At the LAK on r2SCAN geometries level, GaSb (F-43m) with C on 3.12% of the Sb sites (5.5×10²⁰ cm⁻³) (periodic array of neutral dopants, at the undoped r2SCAN+rVV10 lattice, no spin-orbit coupling) (remark: not checked against measurements; the conduction band edge is ill-defined) shows a ΔEC on doping, lowest sublevel of the split edge of -0.424 eV, a spectral weight of the lowest level of the split conduction band edge of 51 %, a doping-induced shift of the second-lowest level of the split conduction band edge of 0.131 eV and a spectral weight of the second-lowest level of the split conduction band edge of 41 %.

At the r2SCAN on HSE06 geometries level, a pair made of C at the Al position and Zr at the Al position in alpha-alumina (charge +1, spin 1/2, about C3 symmetry, nucleus: Zr with 6 O at 2.00 to 2.10 Å, part of the defect, 3.07 Å from the atom with the most spin) (remark: this charge is never the stable one; the isotropic part is numerically unsure by about 3 MHz; the isotropic part lacks core polarization; in a test radical the isotropic part was over 25% off the all-electron value) shows an a_iso(⁹¹Zr) of 5.65 MHz.

At the r2SCAN+rVV10 level, the reaction AsH3(g) → AsH2* + H* (dissociative adsorption; AsH2 goes to the Al rest atom and H to the Al adatom) at an adatom and the nearest rest atom (bare Al and bare Al) on 2×2 Al-adatom reconstruction of clean AlN(0001) (1.00 nm² cell) (remark: this method missed its lab check on barriers; one fragment hasn't reached its own site; other bonds change too) shows a reverse barrier of 1.52 eV.

At the r2SCAN on HSE06 geometries level, a pair made of F at the O position and an O-site vacancy in zircon (ZrSiO4) (charge 0, spin 1/2, about Cs symmetry, nucleus: O with 1 Si at 1.68 Å and 2 Zr at 2.13 to 2.27 Å, 1.68 Å from the atom with the most spin, mean of 2 alike) (remark: this charge is never the stable one; in a test radical the isotropic part was over 25% off the all-electron value) shows a ¹⁷O isotropic hyperfine coupling constant of -4.92 MHz and a ¹⁷O dipolar hyperfine coupling T (A∥ = a_iso + 2T) of -2.46 MHz.

At the HSE06 on r2SCAN geometries level, an O atom (bonded to 4 In at 2.10 to 2.46 Å) in non-crystalline In2O3 (defect-free, quenched sample 7) (remark: such values missed their lab check; a learned potential made the glass) shows a ¹⁷O QCC (C_Q) of -2.89 MHz.

According to RPBE-D3(0) on r2SCAN+rVV10 geometries, one N atom on free-standing h-BN monolayer with a V2 divacancy (at the transition state for passing through) (remark: bonds of the sheet break open; the top is no saddle, but the path's highest minimum; changing places with one of the sheet's atoms may be far easier) has a total spin moment Ms of 1 μ_B, a magnitude of the largest atomic moment opposing the main one, in its PAW sphere of 0.42 μ_B and a largest absolute atomic moment inside the PAW augmentation sphere of 0.54 μ_B.

According to G0W0@ωB97X-D3(BJ)//ωB97X-D3(BJ), gaseous SnFI3 (name: fluorotriiodotin) has a binding energy of the occupied level numbered 1 from the HOMO, degenerate sets counted once of 10.3 eV.

According to a mean-field microkinetic model on r2SCAN+rVV10//rev-vdW-DF2 (worse than guessing on published processes), two-step (AB) thermal ALD of Rh on single-crystal Rh(111), A = RhH(PF3)4, B = HCOOH (doses: 10 Pa for 2 s then 100 Pa for 10 s, with 5 s purges) (remark: this model missed its lab check; the slab's lower magnetic state isn't used; unlimited, CVD-like growth from an endless supply of gas, with solid Rh2P favoured; the precursor alone deposits more if its residues can form a compound; not yet steady) has a net GPC (Rh, 200 °C) of 0.58 atoms/nm².

According to r2SCAN on HSE06 geometries, Si on Hf's site next to a vacancy of O in HfO2 [Pca21] (charge -1, spin 1/2, on the O site with 3 Hf at a mean 2.10 Å, about C1 symmetry, nucleus: O with 3 Hf at 2.08 to 2.12 Å, 2.73 Å from the atom with the most spin) (remark: the electron may be partly the host's own) has a ¹⁷O quadrupole coupling constant of -1.46 MHz and a Voronoi atomic spin population ρ of 0.035 electrons.

According to HSE, Pd at the Zn position in wurtzite zinc oxide [P63mc, #186] (charge 0, spin 1, about Cs symmetry, nucleus: O with 4 Zn at 1.97 to 1.99 Å, 5.11 Å from the atom with the most spin, mean of 3 alike) has a ¹⁷O isotropic hyperfine coupling constant of -1.11 MHz, a ¹⁷O dipolar hyperfine coupling T (A∥ = a_iso + 2T) of -0.35 MHz, a ¹⁷O quadrupole coupling constant of 0.11 MHz, a Voronoi atomic spin population ρ of 0.003 electrons and a Np↑ − Np↓ in the atom's PAW sphere of 0.003 electrons.

At the r2SCAN+rVV10 level, hexafluorobutadiene adsorbed on fluorinated bixbyite Y2O3(111), with 3.1 bridging F per nm² (coverage 0.52 per nm², intact) (remark: not checked against measurements; at best metastable, as a reacted form is lower in r2SCAN+rVV10) shows an E_slab+ads − E_slab − E_ads,free of -2.28 eV.

At the GGA-PBEsol level, Mn_Si at the coincidence interface of B20 CoSi(001) with O-terminated α-quartz SiO2(0001) (one solute atom per 1.54 nm², matched at 8:7 surface cells, rotated by 0°, SiO2 strained by 2.9% and 1.8%) (remark: the same calculation in r2SCAN missed its lab check; an idealized interface, with no sites tried inside the SiO2; the partner has distorted; the host has moments that may be an artifact; the interface was relaxed in a higher electronic state; the fracture surfaces are metastable; the conductor would break within itself first; the bare oxygen-rich face may have a lower form) shows a Rice-Wang change in work of separation per solute atom, solute on the CoSi fracture surface (negative if embrittling) of -0.11 eV.

At the r2SCAN with HSE06 band edges level, Re at the Zr position in rhombohedral PZT 50/50 [R3m, #160] (in the growth that favours it most, with chemical potentials relative to the elements of 0 eV for Re and -6.29 eV for Zr) (remark: not checked against measurements) shows a defect formation energy at the valence band maximum (q = -3) of 10.01 eV and an E_form (EF at midgap) of -0.21 eV.

According to ωB97X-D3(BJ), the reactant complex of the gas-phase protolysis InF3 + HBr → InBrF2 + HF (singlet) has a d(In–F) for the bond broken by the reaction of 1.96 Å, a Mayer bond order of the reaction's scissile In–F bond of 0.79, a d(H–Br) for the bond broken by the reaction of 1.43 Å, a Mayer bond order of the reaction's scissile H–Br bond of 0.93, a r(In–Br) for the bond made in the reaction of 2.77 Å and a Mayer bond order of the new In–Br bond made by the reaction of 0.35.

At the LDA on r2SCAN+rVV10 geometries level, a ferroelectric Pca2_1 ZrO2(001) film sandwiched between Ti-terminated TiN(111) electrodes under short-circuit conditions (8 cation planes thick, rock-salt TiN strained to fit the film, abrupt single-domain model, polarization counted from cubic fluorite, with 1/2 F added for each outermost cation at its top interface, at the bottom electrode) (remark: the same calculation in r2SCAN+rVV10 missed its lab check; a band edge is near the Fermi level in r2SCAN+rVV10, so carriers may spill into the film; electrons in the film probably pin an interface's barrier; includes any change in the interface's bonding) shows a switching-induced shift of the electron injection barrier (P away from minus toward the electrode) of 0.45 eV.

According to optB86b-vdW on r2SCAN geometries, Be at the N position in hexagonal Ti2AlN [P63/mmc, #194] (remark: not checked against measurements) has an E_sol(Be) vs. bulk Be and N2 of 5.71 eV.

According to LC-ωPBE-D3(BJ)/SMD//B3LYP-D4, H3PO4-mediated aqueous Si-O bond scission in SiH(CH3)2-OSiH3, modelling a silylated oxide or a low-k film (3 further explicit waters, etchant at 1 mol/L, direct path with no adduct) (remark: this method missed its lab check) has a ΔGRC relative to isolated reactants (T = 25 °C) of 22.5 kJ/mol, a transition-state free energy relative to infinitely separated reactants at 25 °C (new Si–O bond forms as old Si–O bond breaks, with 2 H transfers) of 86.6 kJ/mol and a ΔG of the product complex vs. separated reactants (25 °C) of 19.7 kJ/mol.

At the r²SCAN level, V migration by the interstitial mechanism in Ti2N [P42/mnm] shows a m_V at the TS of 0 μ_B, a relaxation volume ΔV_rel at the transition state of 10.7 Å³, a minimum V-Ti distance at the transition state of 2.04 Å and a minimum V-N distance at the transition state of 2.20 Å.

At the r2SCAN with a full core hole level, an O atom (neighbours Ga at 1.92 Å (which has 4 O), In at 2.15 Å (5 O), In at 2.25 Å (6 O), In at 2.34 Å (6 O); 3.96 Å from the defect) at an O vacancy (charge +2; the missing O was bonded to 1 In and 2 Ga; nearest metals Ga at 2.1 Å, In at 2.3 Å, Ga at 2.4 Å, Ga at 3.0 Å and In at 3.5 Å) in a-In-Ga-O (cation ratio In:Ga = 1:1) (1 eV broadening, energy scale calibrated to ZnO's measured peak) (remark: such values missed their lab check; a learned potential made the glass) shows a photon energy at which the O K-edge absorption cross section first reaches 0.25 Mb of 531.86 eV, a spectral centroid Ec of the oxygen K-edge absorption in the range 528 to 548 eV of 538.09 eV, a position of the 1st of 2 absorption peaks at the O K edge of 534.1 eV and a photon energy of O K-edge absorption peak 2 of 2 of 537.8 eV.

At the r2SCAN+rVV10 level, the reaction SbH3(g) → SbH2* + H* (dissociative adsorption) at two top atoms that face each other across a trough (bare Si and bare Si) on otherwise hydrogen-terminated Si(110) surface (1.25 nm² cell) (remark: not checked against measurements) shows a reaction energy with the separated reactants as the zero of energy, to the product of -2.70 eV.

At the r2SCAN-D4//rev-vdW-DF2 level, solid Ti(iPr-amd)(C5Me5)(Et) (molecular crystal, space group P21/c, 8 formula units per primitive cell) (remark: the same calculation in rev-vdW-DF2 missed its lab check on differences between like compounds) shows a static energy of sublimation ΔE_sub, phonons and molecular vibrations excluded of 107.6 kJ/mol, a molar enthalpy of sublimation at T = 298 K, taken as the electronic sublimation energy minus 2RT of 102.7 kJ/mol and a change in D4 dispersion energy on sublimation (static, gas minus crystal) of 75.1 kJ/mol.

According to harmonic transition-state theory on RPBE//rev-vdW-DF2, Al(C2H5)3* → Al(C2H5)2* + C2H5* on Ta-precovered, Al-terminated Al3Ta(110) (17.9 Ta/nm²) (1.4 nm² cell) (remark: no saddle, as the path falls straight to the products; may be too fast, as any rise to the separated fragments isn't counted) has a log10 of the reactive sticking coefficient at 300 °C of 0.0.

At the HSE06 on r2SCAN geometries level, an O atom (bonded to 1 In and 2 Ga at 1.85 to 2.19 Å) in a-In-Ga-O (cation ratio In:Ga = 1:5) (defect-free, quenched sample 5) (remark: such values missed their lab check; a learned potential made the glass) shows a ¹⁷O QCC (C_Q) of 6.04 MHz.

According to PBE0-D3(BJ)/SMD//B3LYP-D4, the aqueous cleavage of the Si-O bond of Si(CH3)2(OH)-OSiH3 (a cluster model of a low-k organosilicate) by H3PO4 with H3O⁺ (3 further explicit waters, etchant at 1 mol/L, its parts already together, direct path with no adduct) (remark: this method missed its lab check; the change with temperature is unreliable) has a lg(k/s⁻¹) per bond from Eyring theory at 80 °C and c(preassociated etchant) = 1 mol/L of -1.5 and a lg(k/s⁻¹) per bond from Eyring theory at 160 °C and c(preassociated etchant) = 1 mol/L of -0.8.